a bilayer of α-In2Se3-type In2Te3 (fourfold side down) on α-In2Se3-type In2Te3 (fourfold side up) sliding from AcBbA BcCaB to AcBbA CaAbC stacking, sites lettered from the bottom, anions in capitals; r2SCAN+rVV10 (remark: not checked against measurements; a layer's own planes slip at some shifts, so it may keep its form only by symmetry); line energy of a shear domain wall in the Frenkel-Kontorova model: 0.651 eV/nm; tensile domain wall energy γDW from the Frenkel-Kontorova model: 1.175 eV/nm; tensile domain wall width (Frenkel-Kontorova model): 6.51 nm